crystal; symmetry; case; method; remark; result
V_O near the a-SiO₂/1L-MoS₂ interface; -; 6.1 Å into the amorphous SiO2 from interface 1, at a site bonded to 2 Si; HISS; "one site in one model; the same calculation in HSE06 missed its lab check"; trap energy above the valence band of 1L MoS₂, +2/0 transition 0.47 eV
amorphous InGaZnO₄ surface at a coverage of 6.9 OH per nm²; -; "N atom (in C4H12HfN2; bonded to 2 C and Hf) of the adsorbed product of the step O-H* + O-Hf(NMe2)3* → (O)2Hf(NMe2)2* + HNMe2 (earlier: Hf(NMe2)4 binds at O-H and loses NMe2 as HNMe2), coverage 0.86 per nm²"; r2SCAN ΔSCF on r2SCAN+rVV10 geometries; "its lab check passed, but had no case like this; one small patch, and a learned potential made the glass; the surface is metastable, as it has a lower form; the product may have lower forms"; N 1s BE (vs. E_vac of the adsorbate-free surface, one-point calibration to experiment) 402.26 eV
aluminum nitride AlN; -; titanium-magnesium pair (Ti_Al–Mg_Al), charge +1, spin 1/2, about Cs symmetry, nucleus: Al with 4 N at 1.87 to 1.91 Å, 1.91 Å from the atom with the most spin, mean of 2 alike; PBEsol on HSE06 geometries; -; "²⁷Al CQ 4.59 MHz; site spin magnetisation (Voronoi-cell integration) 0.000 electrons"
hexagonal niobium silicide NbSi₂; #180; unsupported 0.79-nm-thick nanosheet with (101̄0) faces, made, 11 atomic layers, both faces Si-terminated and cut 0.66 Å above the next Si layer, 300 K, current along [0001]; PBEsol + non-self-consistent spin-orbit coupling on rescaled r2SCAN geometries; not checked against measurements; "ballistic conductance per unit width 3.92 G₀/nm; G_ballistic/A 0.388 ×10¹⁵ S/m²; ballistic G/A as a fraction of the bulk value 1.11; electrical conductivity normalized to the bulk value for the same constant relaxation time 0.510"
mixed H/Cl-terminated Ge(111), made from the one-H-per-top-Ge-atom surface by replacing 2.4 H per nm² with Cl; -; removal of one surface atom as GeCl(g), 1.25 nm² cell; HSE06//r2SCAN+rVV10; "not checked against measurements; an upper bound"; energy required for removal at the least strongly held site found, any ligands being taken from the surface 4.79 eV
amorphous In-Ga-Zn-O (In:Ga:Zn = 1:4:1); -; O atom (of those within 4 Å) whose 1s level changes most at an O vacancy (charge 0); HSE06 on r2SCAN geometries; "such values missed their lab check; a learned potential made the glass; some sites may ionize in a larger cell; some sites include a lasting rearrangement of the glass"; "mean magnitude of the ¹⁷O quadrupolar coupling constant C_Q over 32 sites 4.62 MHz; smallest absolute ¹⁷O NQCC (C_Q) of 32 oxygen sites 0.96 MHz; upper end of the range of ¹⁷O C_Q magnitudes across 32 sites 7.29 MHz; standard deviation (1σ) of the magnitude of the ¹⁷O quadrupolar coupling constant C_Q over 32 sites 1.48 MHz; magnitude of the ¹⁷O quadrupole coupling constant C_Q (e²qQ/h), mean of 8 sites bonded to 3 Ga 5.20 MHz; mean abs(C_Q) of ¹⁷O bonded to 1 In and 2 Ga (8 sites) 5.22 MHz"
elementary step AlH(CH₃)₂I* → AlH(CH₃)I* + CH₃* over Al/Cu-terminated η2-CuAl(001) with lattice axes ordered b < c < a; -; -; optB88-vdW//rev-vdW-DF2; "the same calculation in rev-vdW-DF2 missed its lab check; the saddle is mainly another motion than the bond's breaking"; transition-state energy relative to the adsorbed reactant 0.82 eV
reaction NiCl2* → NiCl* + Cl* on Ni-terminated δ-Ni2Si(100) (axes b < a < c) precovered with 5.7 Cl per nm²; -; 1.05 nm² cell; RPBE//rev-vdW-DF2; "an adsorbed state may be short-lived; the saddle has no imaginary mode on a rigid slab"; activation barrier for the back reaction starting from separately adsorbed products 0.97 eV
the reaction Al(C2H5)3* → Al(C2H5)2* + C2H5* on Al-terminated Al3Ti(110) precovered with 7.1 Br per nm²; -; 1.4 nm² cell; RPBE//rev-vdW-DF2; "the surface itself rearranges; the layer has a lower arrangement that the search missed; the search may have missed a lower arrangement of the layer; may include a further rebuilding of the surface; only an estimate, as no saddle converged; the reactant is unbound in this method, so this means little"; transition-state energy relative to the adsorbed reactant 2.21 eV
amorphous SiOCN with 11 at.% H (Si₄₀O₄₀N₁₈C₁₀H₁₄ model); -; reaction Si-C + CH3OH → Si-OCH3 + H-C of one molecule with one Si-C bond, at one 1.86 Å bond picked as typical, with the attacked Si bonded to 2 O, 1 N and 1 C, and the leaving C to 2 H and 2 Si at angles of 109°, 110° and 112° to the bond; r2SCAN on r2SCAN+rVV10 geometries; "barely checked against measurements; the glass is a bond-switching model; probably about 0.2 eV too low, to judge by coupled cluster on molecules"; "transition state energy ETS (referenced to the free gas and pristine glass) 2.63 eV; energy barrier relative to the most stable pre-reaction complex at the bond 3.08 eV"
Si(100)-(2×1), with one OH and one H on each dimer, and every OH on the same side of the row; -; "C atom (in a molecule with no bond to the surface; bonded to N and 2 C; C-N 1.36 Å, C-C 1.39 to 1.41 Å) of intact adsorbed benzotriazole, coverage 0.85 per nm²"; r2SCAN on r2SCAN+rVV10 geometries; the surface is metastable, as it has a lower form; "net Bader charge of the carbon atom in the ground state 0.28 e; Bader charge on C in the core-hole state, including the charge of the hole -0.78 e; Bader electrons gained by the adsorbate upon core-hole creation (overestimates the charge transfer) 0.09"
gold (111) surface, bare before adsorption, with 27.5 × 10¹⁴ F atoms/cm² adsorbed; -; reaction 1/2 F2(g) → F(surface), 0.87 nm² cell; r2SCAN+rVV10; "this method missed its lab check; a rebuilt layer, which a real surface needn't reach"; "average reaction energy from zero to this coverage -1.69 eV; avg. reaction energy, initial coverage 20.6 nm⁻², final coverage as stated -1.64 eV"
monoclinic HfO2; P21/c; C on O's site next to Sn on Hf's site, on the O site with 3 Hf neighbours at a mean 2.08 Å, net spin 1 μB at charge +1 and 2 μB at charge 0; HISS; "one charge is never the lowest (negative U); the spin is unsure"; "mass-weighted atomic displacement between the relaxed +1 and 0 charge states 6.32 amu^½ Å; maximum displacement of any atom between the q = +1 and q = 0 geometries 0.90 Å"
gaseous AlH2; -; name: aluminium dihydride; binary-encounter-Bethe (BEB) theory on Hartree-Fock orbitals with an ωB97M-V threshold; this method missed its lab check; maximum of the total ionization cross section σ_ion(E) for electron collisions 4.87 Å²
indium zinc oxide (amorphous, 2 In per 1 Zn); -; O atom (of those within 4 Å) whose 1s level changes most at an O vacancy (charge 0); LAK with a full core hole on r2SCAN geometries; "such values missed their lab check; a learned potential made the glass; some sites may ionize in a larger cell; some sites aren't minima in HSE06; some sites include a lasting rearrangement of the glass"; "spectral centroid Ec of the O K-edge absorption over 528–548 eV at 1 eV broadening, calibrated using the measured ZnO peak and averaged over the 6 sites with 3 In + 1 Zn coordination 538.11 eV; O K-edge XAS centroid (528–548 eV, 1 eV broadening, calibrated to the measured ZnO peak, averaged over the 5 O sites bonded to 4 In) 537.98 eV; O K-edge onset shift relative to the same atom without the defect, averaged over 23 sites -0.31 eV; shift in the O K-edge onset energy relative to the same atom in the defect-free structure, lowest value among 23 sites -1.22 eV; displacement of the oxygen K-edge absorption threshold energy from the same atom's defect-free value, maximum over 23 sites 0.48 eV; standard deviation (1σ) of the O K-edge absorption onset shift over 23 sites 0.38 eV"
indium zinc oxide (amorphous, 1 In per 5 Zn); -; Zn atom (bonded to 4 O at 1.94 to 2.00 Å), defect-free, quenched sample 5; LAK on r2SCAN geometries; "such values missed their lab check; a learned potential made the glass"; zinc-67 quadrupolar coupling C_Q 22.7 MHz